Within DFT-r2SCAN, Li_i diffusion in W2C in P-31m is found to have a Bader charge on Li at the saddle point of 0.79 e, a local magnetic moment on Li in the transition state of 0 μB, a relaxation volume at the saddle point of 10.0 Å3, a shortest Li-C interatomic distance at the saddle point of 2.14 angstrom and a shortest Li-W interatomic distance at the saddle point of 2.14 angstrom. Within DFT-r2SCAN, Li_i in amorphous Ti35Al15N50 (inserted into the largest voids, then relaxed, average over sites) (remark: a learned potential made the glass) is found to have an atoms-in-molecules (AIM) charge on Li at the saddle of the easiest diffusion jump of 0.85 e, an atoms-in-molecules (AIM) volume of Li at the saddle of the easiest diffusion jump of 3.0 Å3, a local magnetic moment of Li at the transition state of the lowest-barrier jump of 0 μB and a d_min(Li–X), X = any atom, at the lowest-energy-barrier saddle point of 1.90 angstrom. The (In_Ga + Li_i) complex in GaN (charge +1, atom: Li with 3 N at 1.89 to 1.95 Å and 6 Ga at 2.29 to 2.43 Å, part of the defect) was studied in DFT-r2SCAN, where its QTAIM atomic charge of Li in the ground state equals 0.81 e. Within DFT-r2SCAN, Li_Ti in a-Ti47N33O20 (averaged over the different sites) (remark: a learned potential made the glass) is found to have an electrons lost by Li according to Bader charge analysis of 0.88 e, a Bader atomic volume of Li of 2.9 Å3, a Li magnetic moment of 0 μB and a NN distance around Li of 1.98 angstrom. an extra Li atom in amorphous TeO2 (charge +1, mean over cells) was studied in DFT-r2SCAN (remark: a learned potential made the glass), where its atoms-in-molecules charge of Li at the migration TS equals 0.90 e, its total spin moment at the transition state (TS) of the hop equals 0.0 μB, its nearest-neighbor distance of Li at the transition state of migration equals 1.79 angstrom and its transition-state strain energy of the glass matrix for migration equals 1.14 eV. Within DFT-r2SCAN, Li_i in amorphous GeS2 (charge state 0, averaged over cells) (remark: a learned potential made the glass; charge or spin leaves the guest in some cells; the guest binds to a flaw of the glass in some cells) is found to have a Bader charge of lithium (Li) at the beginning of the diffusion hop of 0.91 e, a total magnetization at the starting point of the migration path of 1 μB, a distance from Li to its nearest atom at the start of migration of 2.51 angstrom and a strain energy of the glass in the initial state of migration of 1.01 eV.